SrRhCd(102) surface (space group P2_1/c, No. 14) by r²SCAN → vacuum work function 3.24 eV